Computed values

Formula & System & Theory & Remark & Gibbs adsorption energy within the harmonic approximation at 200 °C and 10 Pa [eV] & Gibbs adsorption energy within the harmonic approximation at 300 °C and 10 Pa [eV] & Gibbs adsorption energy within the harmonic approximation at 400 °C and 10 Pa [eV] \\
\hline
AlClI2 adsorbed on Al-terminated γ-TiAl(110) & - & rev-vdW-DF2 & this method missed its lab check on binding energies & -0.86 & -0.59 & -0.32 \\
AlF3 adsorbed on Al-terminated Al3Ta(110) & - & optB88-vdW//rev-vdW-DF2 & the same calculation in rev-vdW-DF2 missed its lab check on binding energies & -1.14 & -0.88 & -0.63 \\
Rh(CH$_2$CHCH$_2$)$_3$/RhAl(110) with mixed Al/Rh termination & - & optB88-vdW//rev-vdW-DF2 & the same calculation in rev-vdW-DF2 missed its lab check on binding energies & 0.51 & 0.78 & 1.05 \\
SiH$_3$Br adsorbed on the W(110) surface & - & optB88-vdW//rev-vdW-DF2 & the same calculation in rev-vdW-DF2 missed its lab check on binding energies; some starts fell apart, so it may be short-lived & -1.35 & -1.09 & -0.84 \\
SiH$_3$Br/Mo$_5$Si$_3$(110) (Si-terminated) & - & RPBE//rev-vdW-DF2 & the same calculation in rev-vdW-DF2 missed its lab check on binding energies & 0.67 & 0.92 & 1.17 \\
Al(N(CH3)2)F2 adsorbed on Al-terminated Al3Ti(110) & - & RPBE//rev-vdW-DF2 & the same calculation in rev-vdW-DF2 missed its lab check on binding energies & -0.10 & 0.18 & 0.47 \\
Al(CH$_3$)$_3$ adsorbed on the Mo(111) surface & - & RPBE//rev-vdW-DF2 & the same calculation in rev-vdW-DF2 missed its lab check on binding energies; some starts fell apart, so it may be short-lived & -0.40 & -0.09 & 0.21 \\
Ni(EtCp)2 adsorbed on Ni(111) & - & r2SCAN+rVV10//rev-vdW-DF2 & the same calculation in rev-vdW-DF2 missed its lab check on binding energies & -0.47 & -0.16 & 0.14 \\
SiH3I adsorbed on Si-terminated TiSi(210) (axes b < c < a) & - & optB88-vdW//rev-vdW-DF2 & the same calculation in rev-vdW-DF2 missed its lab check on binding energies & -0.42 & -0.16 & 0.10 \\
CH$_3$NCCH$_2$/Al$_3$Sc(111) with mixed Al/Sc termination & - & rev-vdW-DF2 & this method missed its lab check on binding energies & -1.11 & -0.82 & -0.53 \\
SiF(CH$_3$)$_3$ adsorbed on the Ir(111) surface & - & r2SCAN+rVV10//rev-vdW-DF2 & the same calculation in rev-vdW-DF2 missed its lab check on binding energies & 0.55 & 0.77 & 0.98 \\
CH$_2$CCH$_2$ adsorbed on the Ru(10$\bar{1}$1) surface & - & RPBE//rev-vdW-DF2 & the same calculation in rev-vdW-DF2 missed its lab check on binding energies & -0.42 & -0.15 & 0.13 \\
adsorbed SiH$_3$OC(CH$_3$)(CHC(CH$_3$)(O)) on IrSi(011) (Si termination, lattice parameters b < a < c) & - & r2SCAN+rVV10//rev-vdW-DF2 & the same calculation in rev-vdW-DF2 missed its lab check on binding energies; a lower, chelated state may have been missed & -0.72 & -0.41 & -0.10 \\
CoCp(CO)2 adsorbed on Si-terminated CoSi2(111) & - & rev-vdW-DF2 & this method missed its lab check on binding energies & 0.12 & 0.41 & 0.69 \\
ZnCl$_2$ adsorbed on the Cu(111) surface & - & optB88-vdW//rev-vdW-DF2 & the same calculation in rev-vdW-DF2 missed its lab check on binding energies; some starts fell apart, so it may be short-lived & -0.22 & 0.01 & 0.23 \\
MoO$_2$Cl on β-Mo$_2$N(001) with both Mo and N atoms in the terminating layer & - & RPBE//rev-vdW-DF2 & the same calculation in rev-vdW-DF2 missed its lab check on binding energies & -2.33 & -2.02 & -1.72 \\
Rh(acac)(CO)2 adsorbed on Rh(211) & acac: acetylacetonate & RPBE//rev-vdW-DF2 & the same calculation in rev-vdW-DF2 missed its lab check on binding energies; some starts fell apart, so it may be short-lived & -0.32 & -0.03 & 0.26 \\
H$_2$O* on tetragonal MoSi$_2$(110) (Mo/Si termination) & - & RPBE//rev-vdW-DF2 & the same calculation in rev-vdW-DF2 missed its lab check on binding energies & 0.77 & 0.98 & 1.19 \\
SiHBr$_3$ adsorbate on the Si termination of HfSi(210) (axis convention b < c < a) & - & optB88-vdW//rev-vdW-DF2 & the same calculation in rev-vdW-DF2 missed its lab check on binding energies; some starts fell apart, so it may be short-lived & -0.77 & -0.51 & -0.26 \\
Si$_2$H$_6$/Mo$_3$Si(110) (Si-terminated) & - & r2SCAN+rVV10//rev-vdW-DF2 & the same calculation in rev-vdW-DF2 missed its lab check on binding energies; an adsorbate has partly split & -0.53 & -0.25 & 0.02 \\
adsorbed CH$_3$C(CH$_3$)O on Si–Ti-terminated C54-TiSi$_2$(131) (lattice constants ordered a < b < c) & - & r2SCAN+rVV10//rev-vdW-DF2 & the same calculation in rev-vdW-DF2 missed its lab check on binding energies & -0.68 & -0.39 & -0.10 \\
NbI4 adsorbed on Si-terminated NbSi2(10-12) & - & rev-vdW-DF2 & this method missed its lab check on binding energies; the surface itself rearranges & -2.68 & -2.39 & -2.09 \\
AlH(CH3)F adsorbed on Al/Ir-terminated IrAl(110) & - & RPBE//rev-vdW-DF2 & the same calculation in rev-vdW-DF2 missed its lab check on binding energies; a bond is so stretched that an adsorbate may be little more than its pieces & -1.15 & -0.88 & -0.61 \\
SiFI3 adsorbed on Si/Ti-terminated Ti5Si3(0001) & - & RPBE//rev-vdW-DF2 & the same calculation in rev-vdW-DF2 missed its lab check on binding energies; some starts fell apart, so it may be short-lived & 0.73 & 0.98 & 1.22 \\
N$_2$ adsorbed on the Si-terminated (112) surface of tetragonal WSi$_2$ & - & r2SCAN+rVV10//rev-vdW-DF2 & the same calculation in rev-vdW-DF2 missed its lab check on binding energies & 0.74 & 0.91 & 1.08 \\
AlF3 adsorbed on Al-terminated RuAl(100) & - & r2SCAN+rVV10//rev-vdW-DF2 & the same calculation in rev-vdW-DF2 missed its lab check on binding energies & -1.72 & -1.46 & -1.20 \\
Al(Me-amd)I2 adsorbed on Al-terminated θ-CuAl2(001) & Me-amd: N,N'-dimethylacetamidinate & optB88-vdW//rev-vdW-DF2 & the same calculation in rev-vdW-DF2 missed its lab check on binding energies & -0.40 & -0.03 & 0.33 \\
CH2NH adsorbed on Si-terminated TaSi2(10-12) & - & optB88-vdW//rev-vdW-DF2 & the same calculation in rev-vdW-DF2 missed its lab check on binding energies; the surface itself rearranges & -0.69 & -0.41 & -0.14 \\
HCl/NiSi(111) with mixed Ni/Si termination & - & rev-vdW-DF2 & this method missed its lab check on binding energies & 0.69 & 0.89 & 1.08 \\